{"formula": "parallel bilayer of GaSe-type AlS on GaS in AbbA CaaC stacking", "case": "sites lettered from the bottom, anions in capitals, strained to a common lattice", "xc": "DFT-LDA", "remark": "not checked against measurements", "energy relative to AbbA BccB stacking [meV per unit cell]": -0.68, "interlayer spacing between the facing atomic planes [Å]": 3.045, "electrostatic potential step (vacuum above minus below) [mV]": 42.9, "interlayer shear mode of rigid layers [cm-1]": 19.0, "interlayer breathing mode of rigid layers [cm-1]": 34.3}
{"formula": "a bilayer of GaSe-type Ga2SSe (Se-Ga-Ga-S from the bottom) on GaSe-type Ga2SSe (S-Ga-Ga-Se from the bottom) in AbbA AbbA stacking", "case": "sites lettered from the bottom, anions in capitals", "xc": "HSE06-D3(BJ) on r2SCAN+rVV10 geometries", "remark": "not checked against measurements; sensitive to the layer spacing, which this method didn't relax", "energy relative to AbbA BccB stacking [meV per unit cell]": 97.55}
{"formula": "a parallel bilayer of GaSe-type InS in AbbA AbbA stacking", "case": "sites lettered from the bottom, anions in capitals", "xc": "optB86b-vdW", "remark": "not checked against measurements", "energy relative to AbbA BccB stacking [meV per unit cell]": 89.82, "interlayer spacing between the facing atomic planes [Å]": 3.674}